First-principles data

- RuCa$_{6}$O$_{8}$ (I4/mmm), neutral Va$_{\mathrm{O}}$ defect (5-fold site), simulation box of 30 atoms: r²SCAN net spin moment of the cell 4 μB, largest spin moment on one atom 1.474 μB
- thortveitite-type Lu$_{2}$Si$_{2}$O$_{7}$, Li$_{\mathrm{Si}}$ defect, 1-in-6 replacement: r²SCAN (remark: doubtful: the cell isn't fully relaxed) net spin moment of the cell 3 μB, largest spin moment on one atom 0.708 μB